First-principles data

crystal  space group  case  method  remark  result
kesterite copper zinc tin sulphide  -  electrons  r2SCAN with spin–orbit coupling  The undoped crystal's own electrons and holes change the coefficient by 10 μV/K or more up to 10¹⁸ per cm³ at 600 K and up to 10¹⁹ at 900 K, and the second set's often at heavier doping and lower temperature too. Those values hang on the gap, and on giving electrons and holes the same relaxation time. r2SCAN usually makes a gap too narrow. HSE06 gives these bands a gap of 1.32 eV  Seebeck coefficient at 300 K (doping 1e+18 per cm³) -233 μV/K; Seebeck coefficient at 300 K (doping 1e+19 per cm³) -87 μV/K; Seebeck coefficient at 300 K (doping 1e+20 per cm³) -40 μV/K
κ-gallium sesquioxide  Pna2₁, orthorhombic  holes  HSE06 with spin–orbit coupling  The holes are so heavy that they may hop rather than move in bands, which the calculation assumes  Seebeck coefficient at 300 K (doping 1e+18 per cm³) 736 μV/K; Seebeck coefficient at 300 K (doping 1e+19 per cm³) 537 μV/K; Seebeck coefficient at 300 K (doping 1e+20 per cm³) 340 μV/K; Seebeck coefficient at 300 K (doping 1e+21 per cm³) 148 μV/K